Task: estimate the r²SCAN result for an In atom (bonded to 5 O; 2.69 Å from the defect) at interstitial H (charge -1; as a hydroxyl; nearest metals Ga at 2.6 Å, In at 2.7 Å, In at 2.8 Å, In at 3.0 Å and In at 3.4 Å) in amorphous In-Ga-Zn oxide (In:Ga:Zn = 3:2:1) (remark: not checked against measurements; a learned potential made the glass; it may ionize in a larger cell; metals trap two of the electrons, and in HSE06 such forms are almost never as stable as charge +1; without the cell's charged background, about 0.2 eV higher per unit of positive charge; with the core hole its sign may differ).
Answer: In 1s XPS binding energy shift (initial-state approximation) referenced to the mean of all In sites in the defect-free film -0.01 eV and In 1s binding energy shift in the initial-state approximation, relative to the same atom without the defect 0.17 eV

Q: What does r²SCAN give for an In atom (bonded to 5 O and 1 H; to 6 O without the defect; 2.14 Å from the defect) at an O vacancy holding one H (charge +1; as H on metal; the missing O was bonded to 3 In; nearest metals In at 1.9 Å, In at 2.0 Å, In at 2.1 Å, In at 3.6 Å and In at 3.7 Å) in amorphous ternary oxide containing indium and zinc in a mole ratio of 5 to 1 (remark: not checked against measurements; a learned potential made the glass; without the cell's charged background, about 0.2 eV higher per unit of positive charge; with the core hole its sign may differ)?
A: The In 1s XPS binding energy shift (initial-state approximation) referenced to the mean of all In sites in the defect-free film is 0.52 eV and the In 1s binding energy shift in the initial-state approximation, relative to the same atom without the defect is 0.66 eV.

Q: What does r²SCAN give for an In atom (neighbours O at 2.03, 2.07, 2.15, 2.22 and 2.27 Å; nearest metal Ga at 3.01 Å; 2.2 Å from the defect) at an O vacancy (charge +2; the missing O was bonded to 1 In, 1 Ga and 1 Zn; nearest metals Zn at 1.9 Å, In at 2.2 Å, Zn at 2.5 Å, Ga at 3.1 Å and Zn at 3.4 Å) in amorphous InGaZnO4 (cooled at 270 K/ps) (remark: not checked against measurements; a learned potential made the glass; includes a lasting rearrangement of the glass; without the cell's charged background, about 0.2 eV higher per unit of positive charge; with the core hole its sign may differ)?
A: The In 1s XPS binding energy shift (initial-state approximation) referenced to the mean of all In sites in the defect-free film is 0.12 eV and the In 1s binding energy shift in the initial-state approximation, relative to the same atom without the defect is 0.69 eV.

Task: estimate the r²SCAN result for an In atom (bonded to 6 O; 2.85 Å from the defect) at interstitial H (charge -1; as H on metal; nearest metals Ga at 1.6 Å, In at 2.5 Å, In at 2.8 Å, In at 3.0 Å and Ga at 3.2 Å) in amorphous ternary oxide containing indium and gallium in a mole ratio of 2 to 1 (remark: not checked against measurements; a learned potential made the glass; usually not the lowest form at this charge; without the cell's charged background, about 0.2 eV higher per unit of positive charge; with the core hole its sign may differ).
Answer: In 1s XPS binding energy shift (initial-state approximation) referenced to the mean of all In sites in the defect-free film -0.20 eV and In 1s binding energy shift in the initial-state approximation, relative to the same atom without the defect -0.04 eV

Q: What does r²SCAN give for an In atom (bonded to 5 O; 3.66 Å from the defect) at interstitial H (charge -1; as H on metal; nearest metals Zn at 1.6 Å, Zn at 1.7 Å, Ga at 2.5 Å, Zn at 2.5 Å and Ga at 3.0 Å) in non-crystalline In–Ga–Zn oxide with [In]:[Ga]:[Zn] = 2:1:3 (remark: not checked against measurements; a learned potential made the glass; usually not the lowest form at this charge; without the cell's charged background, about 0.2 eV higher per unit of positive charge; with the core hole its sign may differ)?
A: The In 1s XPS binding energy shift (initial-state approximation) referenced to the mean of all In sites in the defect-free film is 0.34 eV and the In 1s binding energy shift in the initial-state approximation, relative to the same atom without the defect is 0.14 eV.

Task: estimate the r²SCAN result for an In atom (with a share of the trapped electrons; neighbours O at 2.06, 2.14 and 2.16 Å; nearest metal Ga at 2.66 Å; 1.77 Å from the defect) at an O vacancy with one H 2.3 Å away (charge -1; as H on metal; the missing O was bonded to 1 In, 1 Ga and 1 Zn; the metals nearest to the vacant site are Ga at 1.6 Å, In at 1.8 Å, Zn at 2.6 Å, Zn at 2.9 Å and Ga at 3.4 Å) in amorphous In-Ga-Zn oxide (In:Ga:Zn = 2:1:1) (remark: not checked against measurements; a learned potential made the glass; metals trap two of the electrons, and in HSE06 such forms are almost never as stable as charge +1; without the cell's charged background, about 0.2 eV higher per unit of positive charge; with the core hole its sign may differ).
Answer: In 1s XPS binding energy shift (initial-state approximation) referenced to the mean of all In sites in the defect-free film 0.03 eV and In 1s binding energy shift in the initial-state approximation, relative to the same atom without the defect 0.25 eV

Task: estimate the r²SCAN result for an In atom (bonded to 5 O; 3.84 Å from the defect) at an O vacancy holding one H (charge -1; as H on metal; the missing O was bonded to 2 In and 2 Zn; nearest metals Zn at 1.7 Å, In at 1.9 Å, Zn at 2.2 Å, In at 2.4 Å and Zn at 3.3 Å) in non-crystalline In–Ga–Zn oxide with [In]:[Ga]:[Zn] = 3:1:1 (remark: not checked against measurements; a learned potential made the glass; it may ionize in a larger cell; metals trap two of the electrons, and in HSE06 such forms are almost never as stable as charge +1; without the cell's charged background, about 0.2 eV higher per unit of positive charge; with the core hole its sign may differ).
Answer: In 1s XPS binding energy shift (initial-state approximation) referenced to the mean of all In sites in the defect-free film -0.31 eV and In 1s binding energy shift in the initial-state approximation, relative to the same atom without the defect 0.07 eV

Task: estimate the r²SCAN result for an In atom (bonded to 5 O and 1 H; to 6 O without the defect; 2.31 Å from the defect) at an O vacancy holding two H (charge +2; as one H on metal and a hydroxyl; the missing O was bonded to 4 In; nearest metals In at 1.9 Å, In at 2.4 Å, In at 2.5 Å, In at 2.9 Å and Zn at 3.5 Å) in amorphous ternary oxide containing indium and zinc in a mole ratio of 2 to 1 (remark: not checked against measurements; a learned potential made the glass; without the cell's charged background, about 0.2 eV higher per unit of positive charge; with the core hole its sign may differ).
Answer: In 1s XPS binding energy shift (initial-state approximation) referenced to the mean of all In sites in the defect-free film 0.11 eV and In 1s binding energy shift in the initial-state approximation, relative to the same atom without the defect 0.30 eV

Q: What does r²SCAN give for an In atom (bonded to 6 O; 2.70 Å from the defect) at interstitial H (charge +1; as a hydroxyl; nearest metals Zn at 2.2 Å, In at 2.6 Å, In at 2.7 Å, In at 2.7 Å and In at 2.9 Å) in amorphous ternary oxide containing indium and zinc in a mole ratio of 1 to 1 (remark: not checked against measurements; a learned potential made the glass; without the cell's charged background, about 0.2 eV higher per unit of positive charge; with the core hole its sign may differ)?
A: The In 1s XPS binding energy shift (initial-state approximation) referenced to the mean of all In sites in the defect-free film is 0.06 eV and the In 1s binding energy shift in the initial-state approximation, relative to the same atom without the defect is 0.13 eV.

Task: estimate the r²SCAN result for an In atom (bonded to 5 O; to 6 O without the defect; 2.20 Å from the defect) at an O vacancy (charge 0; the missing O was bonded to 1 In and 3 Zn; nearest metals Zn at 1.8 Å, Zn at 1.9 Å, In at 2.2 Å, Zn at 2.8 Å and Zn at 3.4 Å) in amorphous In-Zn oxide (In:Zn = 1:3) (remark: not checked against measurements; a learned potential made the glass; with the core hole its sign may differ).
Answer: In 1s XPS binding energy shift (initial-state approximation) referenced to the mean of all In sites in the defect-free film 0.07 eV and In 1s binding energy shift in the initial-state approximation, relative to the same atom without the defect 0.44 eV

Q: What does r²SCAN give for an In atom (bonded to 4 O; 3.66 Å from the defect) at an O vacancy with one H 2.5 Å away (charge -1; as H on metal; the missing O was bonded to 1 In and 3 Zn; the metals nearest to the vacant site are In at 1.6 Å, Zn at 1.8 Å, Zn at 1.8 Å, Zn at 2.1 Å and In at 3.4 Å) in amorphous In-Zn oxide (In:Zn = 1:2) (remark: not checked against measurements; a learned potential made the glass; it may ionize in a larger cell; metals trap two of the electrons, and in HSE06 such forms are almost never as stable as charge +1; without the cell's charged background, about 0.2 eV higher per unit of positive charge; with the core hole its sign may differ)?
A: The In 1s XPS binding energy shift (initial-state approximation) referenced to the mean of all In sites in the defect-free film is 0.32 eV and the In 1s binding energy shift in the initial-state approximation, relative to the same atom without the defect is 0.17 eV.

Q: What does r²SCAN give for an In atom (bonded to 5 O; to 6 O without the defect; 2.26 Å from the defect) at an O vacancy (charge 0; the missing O was bonded to 3 In; nearest metals In at 1.6 Å, In at 1.8 Å, In at 2.3 Å, Ga at 3.6 Å and In at 3.8 Å) in amorphous ternary oxide containing indium and gallium in a mole ratio of 3 to 1 (remark: not checked against measurements; a learned potential made the glass; with the core hole its sign may differ)?
A: The In 1s XPS binding energy shift (initial-state approximation) referenced to the mean of all In sites in the defect-free film is 0.59 eV and the In 1s binding energy shift in the initial-state approximation, relative to the same atom without the defect is 0.25 eV.

Q: What does r²SCAN give for an In atom (with a share of the trapped electrons; neighbours O at 2.10, 2.32, 2.35, 2.39 and 2.47 Å; nearest metal Zn at 2.72 Å; 2.86 Å from the defect) at interstitial H (charge -1; as a hydroxyl; nearest metals Zn at 2.6 Å, In at 2.7 Å, Ga at 2.8 Å, In at 2.9 Å and In at 2.9 Å) in amorphous In-Ga-Zn oxide (In:Ga:Zn = 5:1:6) (remark: not checked against measurements; a learned potential made the glass; it may ionize in a larger cell; metals trap two of the electrons, and in HSE06 such forms are almost never as stable as charge +1; without the cell's charged background, about 0.2 eV higher per unit of positive charge; with the core hole its sign may differ)?
A: The In 1s XPS binding energy shift (initial-state approximation) referenced to the mean of all In sites in the defect-free film is 0.16 eV and the In 1s binding energy shift in the initial-state approximation, relative to the same atom without the defect is 0.15 eV.

Task: estimate the r²SCAN result for an In atom (bonded to 5 O; 3.84 Å from the defect) at an O vacancy holding two H (charge +2; as one H on metal and a hydroxyl; the missing O was bonded to 2 In and 1 Ga; nearest metals Ga at 1.8 Å, In at 2.0 Å, In at 2.3 Å, In at 3.2 Å and In at 3.5 Å) in non-crystalline In–Ga–Zn oxide with [In]:[Ga]:[Zn] = 10:1:1 (remark: not checked against measurements; a learned potential made the glass; without the cell's charged background, about 0.2 eV higher per unit of positive charge; with the core hole its sign may differ).
Answer: In 1s XPS binding energy shift (initial-state approximation) referenced to the mean of all In sites in the defect-free film -0.07 eV and In 1s binding energy shift in the initial-state approximation, relative to the same atom without the defect 0.01 eV

Q: What does r²SCAN give for an In atom (bonded to 5 O; 2.81 Å from the defect) at interstitial H (charge -1; as a hydroxyl; nearest metals Ga at 2.5 Å, Ga at 2.5 Å, Ga at 2.5 Å, Ga at 2.6 Å and In at 2.8 Å) in amorphous ternary oxide containing indium and gallium in a mole ratio of 1 to 2 (remark: not checked against measurements; a learned potential made the glass; metals trap two of the electrons, and in HSE06 such forms are almost never as stable as charge +1; includes a lasting rearrangement of the glass; without the cell's charged background, about 0.2 eV higher per unit of positive charge; with the core hole its sign may differ)?
A: The In 1s XPS binding energy shift (initial-state approximation) referenced to the mean of all In sites in the defect-free film is 0.21 eV and the In 1s binding energy shift in the initial-state approximation, relative to the same atom without the defect is 0.15 eV.

Q: What does r²SCAN give for an In atom (bonded to 5 O and 1 H; to 5 O without the defect; 2.22 Å from the defect) at interstitial H (charge -1; as H on metal; nearest metals In at 1.8 Å, In at 2.2 Å, Ga at 2.7 Å, Zn at 2.8 Å and Ga at 2.9 Å) in non-crystalline In–Ga–Zn oxide with [In]:[Ga]:[Zn] = 2:1:2 (remark: not checked against measurements; a learned potential made the glass; usually not the lowest form at this charge; without the cell's charged background, about 0.2 eV higher per unit of positive charge; with the core hole its sign may differ)?
A: The In 1s XPS binding energy shift (initial-state approximation) referenced to the mean of all In sites in the defect-free film is -0.12 eV and the In 1s binding energy shift in the initial-state approximation, relative to the same atom without the defect is -0.09 eV.